A Ga atom (bonded to 4 O; 3.73 Å from the defect) at an O vacancy (charge 0; the missing O was bonded to 2 Ga and 1 Zn; nearest metals Ga at 1.4 Å, Ga at 1.6 Å, Zn at 2.4 Å, Ga at 3.1 Å and Ga at 3.3 Å) in non-crystalline Ga-Zn oxide of metal composition Ga:Zn = 2:1 was studied in LAK on r2SCAN geometries (remark: such values missed their lab check; a learned potential made the glass), where its ⁷¹Ga quadrupole coupling constant (C_Q) equals 22.0 MHz. Within PBEsol + harmonic transition-state theory on rescaled r2SCAN geometries and vibrations, interstitial B (B_i) diffusion in Ti2AlN (P63/mmc) (fast-diffusion direction, parallel to the (001) plane) (remark: not checked against measurements) is found to have a base-10 logarithm of the diffusivity D (m²/s) at 100 °C of -21.2, a base-10 logarithm of the diffusivity D (m²/s) at 400 °C of -14.7, a base-10 logarithm of the diffusivity D (m²/s) at 800 °C of -11.7, an effective activation energy of diffusivity, −k_B d(ln D)/d(1/T), at 400 °C of 1.08 eV and a log10 of the diffusion pre-exponential factor D_0 (m²/s) at 400 °C of -6.6.